At the DFT (PBEsol) level, a (100) slab of orthorhombic ordered Mg₀.₅Cd₀.₅Se (No. 31) (8.5 Å thick film) shows a surface energy of 0.41 J/m².